{"formula": "monoclinic TaSnPt2S8", "sg": "P2/m", "xc": "r2SCAN+D3(BJ)", "N(E) within ~0.4 eV of EF [states/eV per atom]": 0.470}